| Crystal | Space group | System | Method | Result |
|---|---|---|---|---|
| Sr3CuFe2O6 | P4/mmm | under biaxial strain of +0.8% in the (001) plane | GGA-PBEsol | out-of-plane strain normal to (001) -0.718 % |
| InGaN2 | I-42d | - | r²SCAN | volume per atom 13.4 Å³/atom |
| Co6Pd | P-3m1 | -1.5% biaxial strain in the (0001) plane | MEAM (force field) | total energy per atom referenced to zero strain 6.551 meV atom⁻¹; mean in-plane normal stress in the tension-positive convention -6.184 GPa |
| W2Mo2S5Se3 | - | 2D form, uniaxial ΔL/L_0 = +1.2% along the in-plane direction orthogonal to a shortest lattice vector | GFN1-xTB (tight binding) | CBM effective mass 0.52 mₑ |
| RbSbF6 | R-3 | under biaxial strain of +1.2% in the (10-10) plane | GGA-PBEsol | CBM effective mass 0.86 mₑ |
| Ga4PAs3 | R3m | - | GGA-PBE | formation energy from the elements -0.36 eV/atom |
| CdFeTe2 | P-4m2 | under biaxial strain of +3% in the (001) plane | GGA-PBE | a 4.599 Å; lattice constant c 6.044 Å; density ρ 5.501 g/cm³; nearest-neighbor distance averaged over all atoms 2.698 Å; minimum first-shell distance around Te 2.639 Å; longest Te–neighbour distance in the first coordination sphere 2.875 Å |
| NiZnSn2 | P-3m1 | under 2.5 GPa | LDA | volume per atom 17.7 Å³/atom |